| Crystal | Space group | Theory | Shear modulus [GPa] | Young's modulus [GPa] | observed |
|---|---|---|---|---|---|
| monoclinic Ba4Ni2O7 | C2/m | DFT (r2SCAN) | 44 | 115 | - |
| monoclinic FeCo4Ga | C2/m | DFT (r2SCAN) | 86 | 223 | - |
| Mg2VO4 | I41/amd | r2SCAN+U | 54 | 146 | - |
| monoclinic TeO2 | P2_1/c | r2SCAN+D4 | 66 | 169 | TeO2 (amorphous): Young's modulus = 50.7 GPa (298 K, ultrasonic); TeO2 (paratellurite, P41212): shear modulus = 19 GPa (298 K, isotropic average) |
| hexagonal TiVB4 | P6/mmm | DFT (r2SCAN) | 262 | 598 | - |
| B3 MgS | - | DFT (r2SCAN) | 21 | 57 | - |
| monoclinic AgVP2O7 | P2_1/c | r2SCAN+U | 45 | 117 | - |
| monoclinic K8Ag2WS8 | C2 | DFT (r2SCAN) | 6 | 16 | - |